{"compound": "YCu3O3", "space_group": "P2/c", "method": "r2SCAN", "volumetric mass density [g/cm^3]": 5.73, "energy relative to the most stable decomposition products [meV/atom]": 43, "E_coh per atom [eV/atom]": 5.15}
{"compound": "tetragonal Sr₂TaP₂", "space_group": "P4̄2₁m", "method": "r2SCAN", "volumetric mass density [g/cm^3]": 5.53, "energy relative to the most stable decomposition products [meV/atom]": 185, "E_coh per atom [eV/atom]": 4.62, "electronic density of states at the Fermi level N(EF) [per eV per atom]": 0.21}